Q: What does PBE0-D3(BJ) on a saddle from the learned potential OrbMol-v2 give for the gas-phase ligand exchange Rh(EtCp)(CO)2 + Al(CH3)3 → Rh(CH3)(CO)2 + Al(EtCp)(CH3)2 (remark: not checked against measurements; DFT didn't confirm this saddle)?
A: The transition-state electronic energy relative to the separated reactants (singlet path, step 2 of 2) is 25.2 kJ/mol.

Q: What does PBE0-D3(BJ) on a saddle from the learned potential OrbMol-v2 give for the gas-phase oxidative insertion of Cu(acac) into SiH<sub>4</sub> to give CuH(SiH<sub>3</sub>)(acac) (acac: acetylacetonate) (remark: not checked against measurements; DFT didn't confirm this saddle)?
A: The transition-state electronic energy relative to the separated reactants (triplet path, step 1 of 2) is 195.1 kJ/mol and the transition-state electronic energy relative to the separated reactants (triplet path, step 2 of 2) is 239.3 kJ/mol.

Q: What does PBE0-D3(BJ) on a saddle from the learned potential OrbMol-v2 give for the gas-phase reaction Ir(NH<sub>2</sub>)F<sub>5</sub> + NH<sub>3</sub> → Ir(NH<sub>2</sub>)<sub>2</sub>F<sub>4</sub> + HF (remark: not checked against measurements; DFT didn't confirm this saddle; strong spin-orbit coupling is left out)?
A: The transition-state electronic energy relative to the separated reactants (quartet path, step 1 of 2) is 88.8 kJ/mol and the transition-state electronic energy relative to the separated reactants (quartet path, step 2 of 2) is -17.4 kJ/mol.

Task: estimate the ωB97M-V on a saddle from the learned potential OrbMol-v2 result for the gas-phase abstraction reaction of Br atoms with In(CH<sub>3</sub>)<sub>3</sub> to give In(CH<sub>2</sub>)(CH<sub>3</sub>)<sub>2</sub> and HBr (remark: not checked against measurements; DFT didn't confirm this saddle).
Answer: transition-state electronic energy relative to the separated reactants (doublet path) 33.1 kJ/mol

Q: What does ωB97M-V on a saddle from the learned potential OrbMol-v2 give for the gas-phase oxidative addition CuCp + CH4 → CuH(CH3)Cp (remark: not checked against measurements; DFT didn't confirm this saddle)?
A: The transition-state electronic energy relative to the separated reactants (triplet path) is 320.1 kJ/mol.

Task: estimate the ωB97M-V on a saddle from the learned potential OrbMol-v2 result for the gas-phase oxidative addition of HI to RuH<sub>2</sub>(PF<sub>3</sub>)<sub>3</sub> to form RuH<sub>3</sub>I(PF<sub>3</sub>)<sub>3</sub> (remark: not checked against measurements; DFT didn't confirm this saddle).
Answer: transition-state electronic energy relative to the separated reactants (singlet path, step 2 of 2) -74.8 kJ/mol

Q: What does PBE0-D3(BJ) on a saddle from the learned potential OrbMol-v2 give for the gas-phase oxidative addition Ru(CH3)Cp(CO) + Cl2 → Ru(CH3)CpCl2(CO) (remark: not checked against measurements; DFT didn't confirm this saddle)?
A: The transition-state electronic energy relative to the separated reactants (singlet path) is -102.6 kJ/mol.

Q: What does r²SCAN-D4 on a saddle from the learned potential OrbMol-v2 give for the gas-phase ligand exchange TiCpCl3 + AlH3 → TiHCl3 + AlH2Cp (remark: not checked against measurements; DFT didn't confirm this saddle)?
A: The transition-state electronic energy relative to the separated reactants (singlet path, step 2 of 2) is -11.8 kJ/mol.

Task: estimate the ωB97M-V on a saddle from the learned potential OrbMol-v2 result for the protolytic ligand substitution of NbI<sub>5</sub>(g) with HN(CH<sub>3</sub>)<sub>2</sub>(g) that produces Nb(N(CH<sub>3</sub>)<sub>2</sub>)I4(g) and releases HI(g) (remark: not checked against measurements; DFT didn't confirm this saddle).
Answer: transition-state electronic energy relative to the separated reactants (singlet path, step 1 of 2) 8.4 kJ/mol

Task: estimate the r²SCAN-D4 on a saddle from the learned potential OrbMol-v2 result for the gas-phase ligand exchange Ir(hfac)(CO)2 + Si2H6 → IrH(CO)2 + CF3C(O)CHC(CF3)OSiH2SiH3 (hfac: hexafluoroacetylacetonate) (remark: not checked against measurements; DFT didn't confirm this saddle).
Answer: transition-state electronic energy relative to the separated reactants (singlet path, step 2 of 2) 97.2 kJ/mol

Task: estimate the r²SCAN-D4 on a saddle from the learned potential OrbMol-v2 result for the gas-phase abstraction reaction of Br atoms with GeH<sub>4</sub> to give GeH<sub>3</sub> and HBr (remark: not checked against measurements; DFT didn't confirm this saddle).
Answer: transition-state electronic energy relative to the separated reactants (doublet path) -44.1 kJ/mol

Task: estimate the r²SCAN-D4 on a saddle from the learned potential OrbMol-v2 result for the gas-phase oxidative addition of HBr to Ni(CO)<sub>3</sub> to form NiHBr(CO)<sub>3</sub> (remark: not checked against measurements; DFT didn't confirm this saddle).
Answer: transition-state electronic energy relative to the separated reactants (singlet path, step 2 of 2) 34.5 kJ/mol